DFT results

According to BLYP, Br4 Cl1 In3 Na2 [No. 12] (remark: doubtful) has a conduction-band effective mass of 0.56 m_0.
At the HSE06+D3(BJ) level, K1 O4 Sr2 Tl3 [No. 8] shows a conduction-band effective mass of 0.50 m_0.
At the HSE06+D3(BJ) level, Hf1 S6 Sn1 Ti1 [No. 146] shows a conduction-band effective mass of 0.71 m_0.
At the mTASK level, As5 Ga3 In3 Sb1 [No. 25] shows a conduction-band effective mass of 0.04 m_0.
At the LDA level, LaZrBiO6 [P312] shows a conduction-band effective mass of 0.57 m_0.
According to HSE06, Ca2YAuO6 [Fm-3m] (remark: doubtful) has a conduction-band effective mass of 0.46 m_0.
According to r²SCAN+D3(BJ)-ATM, CsScS2 [P63/mmc] has a conduction-band effective mass of 0.57 m_0.
At the r²SCAN level, Cd1 Mg4 S1 Se4 [No. 44] shows a conduction-band effective mass of 0.22 m_0.
At the GGA-PBEsol level, P1 S2 Sc1 Se2 [No. 5] shows a conduction-band effective mass of 0.83 m_0.
At the rVV10 level, O6 Sr3 Y2 [No. 139] shows a conduction-band effective mass of 0.38 m_0.
According to GGA-PBEsol, Li1 Na1 S4 Ta2 [No. 164] has a conduction-band effective mass of 0.50 m_0.
According to AM05, CsK2AsO4 [I-42m] has a conduction-band effective mass of 0.44 m_0.
According to HSE06, MgTiF6 [C2/m] (remark: doubtful) has a conduction-band effective mass of 6.22 m_0.
At the WC level, Cs1 I1 O6 Pt1 [No. 149] (remark: doubtful) shows a conduction-band effective mass of 1.66 m_0.
According to r²SCAN, Ag2 Ge1 Hg1 S1 Te3 [No. 8] has a conduction-band effective mass of 0.08 m_0.
At the SCAN level, Cd2 Pb2 S3 Te1 [No. 8] shows a conduction-band effective mass of 0.26 m_0.
According to GGA-PBEsol, Cu1 P1 Sr1 [No. 216] has a conduction-band effective mass of 0.08 m_0.
According to TASK, CuScGeS4 [I-4] has a conduction-band effective mass of 1.17 m_0.
At the PBEsol+SOC level, Hf3 S4 Se2 [No. 156] shows a conduction-band effective mass of 0.55 m_0.
At the LDA level, YInSe3 [P3m1] shows a conduction-band effective mass of 0.19 m_0.
According to rVV10, InGa2S2Se [Cm] has a conduction-band effective mass of 0.22 m_0.
According to GGA-PBEsol, Br2 Cl4 Mn1 Rb2 [No. 139] has a conduction-band effective mass of 0.72 m_0.
According to AM05, YScAlN3 [P3m1] (remark: doubtful: the gap is so narrow that the bands may be inverted) has a conduction-band effective mass of 0.27 m_0.
According to vdW-DF-cx, Al3 In5 Sb8 [No. 8] (remark: doubtful: the gap is so narrow that the bands may be inverted) has a conduction-band effective mass of 0.02 m_0.
According to r²SCAN, Cu4 Li1 Na3 S4 [No. 12] has a conduction-band effective mass of 0.18 m_0.
At the mBEEF level, PtSn2Se6 [R-3] shows a conduction-band effective mass of 0.53 m_0.
At the AM05 level, Ca1 Cd1 O6 Sr1 Te1 [No. 8] shows a conduction-band effective mass of 0.39 m_0.
At the r²SCAN+rVV10 level, TaRuBi [F-43m] shows a conduction-band effective mass of 0.21 m_0.
According to HSE06, TlRhF6 [R-3] has a conduction-band effective mass of 1.27 m_0.
At the AM05 level, Al3 As1 In1 P2 Sb1 [No. 8] shows a conduction-band effective mass of 0.23 m_0.
At the rMS-RPBEl level, LiTaRuPb [F-43m] shows a conduction-band effective mass of 0.48 m_0.
According to r²SCAN, Cs1 Rb3 Te2 [No. 115] has a conduction-band effective mass of 0.32 m_0.